Computed values

With rVV10, we obtain for Pt substituting for Ru in Ru2Cl5I [Amm2] (1 in 8) a density of states within about 0.4 eV of the Fermi level of 0.696 states/eV per atom.